half-Heusler HfNiSn (F-43m) by GW (G₀W₀@PBEsol) → theoretical E_gap 0.86 eV [measured: band gap 0.22 eV (half-Heusler, approximate, undoped)]
YAlO3 (R-3c), +3.38% shear deformation between [0001] and [1-100] by HSE06@PBE → theoretical E_gap 6.71 eV
thortveitite-type Mg2As2O7 (C2/m), uniaxially strained by +2% along [100] by HSE06@PBE → theoretical E_gap 4.91 eV
TiMoC2 (R-3m), uniaxially strained by +2.4% along [0001] by LAK → theoretical E_gap 0.00 eV
ZnGeAl (P4mm) by revTPSS → theoretical E_gap 0.00 eV
LaLuTa2O8 (P2), cell parameters taken from YLuTa2O8 by HSE06 → theoretical E_gap 5.57 eV
Na4TiP2O9 (Cmme), uniaxially strained by +2% along [001] by HSEsol → theoretical E_gap 4.51 eV
CdSnO2 (P4/nmm), under an applied pressure of 1 GPa by rev-vdW-DF2 → theoretical E_gap 1.00 eV
GeS, free-standing 2D crystal by r²SCAN → theoretical E_gap 2.02 eV
Na3AgO (Pm-3m) by HSE06@PBE → theoretical E_gap 0.48 eV
Ag4ClI3 (P3m1), uniaxially strained by +1% along [11-20] by PBE0@PBE → theoretical E_gap 2.83 eV
wurtzite AlP (P63mc), +1% uniaxial strain along [1-100] by WC → theoretical E_gap 1.76 eV [measured: unstrained AlP (phase not stated): band gap 2.5 eV (rounded value)]